bixbyite-phase In2O3(111) after hydroxylation, with 3.4 OH/nm² in bridging positions, C atom (in CHO2; bonded to H and 2 O) of the adsorbed product of the step OH* + HCOOH → O2CH* + H2O, surface coverage 0.56 nm⁻²; r2SCAN on r2SCAN+rVV10 geometries (remark: the product may have lower forms); Bader charge of C (ground state) 1.68 e
bare hexagonal La2O3(0001), C atom (in C3H9Si; bonded to 3 H and Si; one of 3 alike) of reacted SiMe3Cl (split into C3H9Si (on O) and Cl (on La)), coverage 0.83 per nm²; r2SCAN on r2SCAN+rVV10 geometries (remark: other products may be lower; a little less sure, as it converged slowly); Bader charge of C (with the core hole, counting its charge) -1.43 e; adsorbate's gain of Bader electrons with the core hole (which overstates the charge transfer) 0.12
AlN(10-10), with one NH2 on each top Al and one H on each top N, C atom (in C4H13N2Si; bonded to 3 H and N; one of 4 alike) of the adsorbed product of the step N-H* + SiH(NMe2)3 → N-SiH(NMe2)2* + HNMe2, coverage 1.08 per nm²; r2SCAN on r2SCAN+rVV10 geometries (remark: the product may have lower forms); Bader charge of C (ground state) 0.41 e; Bader charge of C (with the core hole, counting its charge) -0.75 e; adsorbate's gain of Bader electrons with the core hole (which overstates the charge transfer) 0.09; range of the initial-state C 1s shifts over the like atoms (highest less lowest) 0.17 eV
bare Ru(0001), C atom (bonded to 2 H, N and C; C-N 1.45 Å, C-C 1.53 Å) of intact adsorbed Zr(NEtMe)4, coverage 0.63 per nm²; r2SCAN on r2SCAN+rVV10 geometries (remark: the hole is probably overscreened in this small cell; a charge-transfer final state, so the main line may lie higher); Bader charge of C (with the core hole, counting its charge) -0.71 e; adsorbate's gain of Bader electrons with the core hole (which overstates the charge transfer) 0.64